| crystal | case | theory | remark | ²⁷Al Fermi contact coupling A_iso [MHz] | ²⁷Al dipolar hyperfine coupling b (A∥ = a_iso + 2b) [MHz] |
|---|---|---|---|---|---|
| wurtzite AlN | H_i-v_Al pair, charge 0, spin 1, about Cs symmetry, nucleus: Al with 4 N at 1.87 to 1.89 Å, 1.89 Å from the atom with the most spin, mean of 2 alike | DD-PBE0 on HSE06 geometries | the isotropic part lacks core polarization | -11.7 | 0.82 |
| sapphire (Al2O3) | v_Al-Si_Al pair, charge +1, spin 3/2, about C3 symmetry, nucleus: Al with 6 O at 1.82 to 2.00 Å, 1.93 Å from the atom with the most spin, mean of 3 alike | PBEsol on HSE06 geometries | the ground state is unsure; the isotropic part lacks core polarization | -6.55 | 0.30 |